Calculated properties

formula; symmetry; system; functional; remark; result
Ti6TaRh5; Immm; (100) face; r2SCAN; -; E_vac − EF 4.34 eV
YCr(BO3)2; R-3; temperature: 300; HSE06; without scattering by spins; "lattice thermal conductivity (LTC) along the highest-LTC direction, HSE06-BTE, 300 K 13.75 W/m·K; direction-averaged LTC in the isotopically pure limit at 300 K (phonon BTE at the HSE06 level) 13.07 W/m·K; phonon thermal conductivity along a at 300 K from the BTE with HSE06 force constants 13.75 W/m·K; κ_lat along the b axis at 300 K from the phonon Boltzmann equation in HSE06 13.75 W/m·K; c-axis lattice thermal conductivity at 300 K from the Boltzmann transport equation with HSE06 11.37 W/m·K"